DFT results

HISS+SOC predicts that ordered SnMgS₁.₅Se₀.₅ [Pmm2] has a volume of 29 Å³ per atom.
SevenNet-0 (machine-learned potential) gives V3Ta2WC6 [P4mm] a volume of 10 Å³ per atom.